First-principles data

Within rev-vdW-DF2, H abstraction from adsorbed Rh(acac)3, giving Rh(CH₃C(O)CHC(CH₂)O)(acac)2* and H*, on rhodium(211) bearing an H precoverage of 10.1 nm⁻² (1.78 nm² cell, acac: acetylacetonate) (remark: this method missed its lab check on clean surfaces' barriers) is found to have an activation barrier relative to the adsorbed reactant of 0.63 eV and a difference in gas-referenced transition-state energy between the covered and clean surfaces (covered − clean) of 0.91 eV. Within optB88-vdW//rev-vdW-DF2, the reaction Ir(C2H4)2(Cp)* → Ir(C2H4)2* + (Cp)* on Ir(211) precovered with 7.7 CO per nm² (1.82 nm² cell) (remark: the same calculation in rev-vdW-DF2 missed its lab check on clean surfaces' barriers; the barrier may be too high, as the path starts above the reactants' lowest state; DFT didn't follow the whole path) is found to have an activation barrier relative to the adsorbed reactant of 2.67 eV and an E_a,app (from the gas-phase reactant) of 0.93 eV.